We ran rev-vdW-DF2 on PF3 adsorbed on Si-terminated Mo3Si(110) and found that its shortest P–Mo bond length between adsorbate and surface is 2.37 Å and its fluorine–phosphorus bond length in the adsorbate is 1.58 Å.

We ran rev-vdW-DF2 on PH₃ adsorbed on the clean β-Mo₂N(001) surface (non-dissociative adsorption, θ = 0.69 nm⁻²) (remark: the surface is metastable, as it has a lower form; at best metastable, as a reacted form is lower in r2SCAN+rVV10) and found that its shortest bond from adsorbate P to surface Mo is 2.48 Å.